Computed values

Crystal & Symmetry & Functional & Average Sn-site bond length (3 nearest neighbors) [Å] \\
\hline
S1 Se3 Sn4 & Pm & rev-vdW-DF2 & 2.781 \\